When Ge4Ir (No. 152) is calculated with DFT-LDA (remark: doubtful: it includes the strain energy of another functional's geometry), the heat of formation is -0.18 eV atom⁻¹. We ran PET-MAD-S 1.6 (machine-learned potential) on In2Au2Sn (P3m1) and found that its heat of formation is -0.06 eV atom⁻¹. When Al2As5In6Sb3 (No. 160) is calculated with r²SCAN, the heat of formation is -0.33 eV atom⁻¹. When S6SnTaTi (No. 156) is calculated with rVV10, the heat of formation is -0.99 eV atom⁻¹. We ran RPA@r2SCAN on NbPtSTe3 (No. 156) and found that its heat of formation is -0.52 eV atom⁻¹. When Pb2Se3 (No. 166) is calculated with DFT-LDA, the heat of formation is -0.27 eV atom⁻¹. When AgYTe2 (I-42d) is calculated with PET-OMat-S (machine-learned potential), the heat of formation is -0.77 eV atom⁻¹. We ran PET-OMat-S (machine-learned potential) on Se5SnTe3W3 (No. 156) (remark: doubtful: it includes the strain energy of another functional's geometry) and found that its heat of formation is -0.08 eV atom⁻¹. We ran r²SCAN on CoFe2Ni3Pt2 (No. 47) (remark: doubtful: it includes the strain energy of another functional's geometry) and found that its heat of formation is -0.23 eV atom⁻¹. When Co4In3Mg (No. 123) is calculated with GGA-PBEsol, the heat of formation is 0.12 eV atom⁻¹. When GeSi2 (No. 194) is calculated with RPA@r2SCAN, the heat of formation is 0.71 eV atom⁻¹. When Al4AuCuZr6 (No. 139) is calculated with r²SCAN, the heat of formation is -0.45 eV atom⁻¹. When V4Cd5O12 (C2/c) is calculated with r²SCAN, the heat of formation is -1.95 eV atom⁻¹. We ran HSE on Ag3As2CsRb2 (No. 166) and found that its heat of formation is -0.42 eV atom⁻¹. When As2In3P (No. 44) is calculated with GGA-PBEsol, the heat of formation is -0.20 eV atom⁻¹. When AuF6Rb (No. 148) is calculated with WC (remark: doubtful: it includes the strain energy of another functional's geometry), the heat of formation is -1.58 eV atom⁻¹.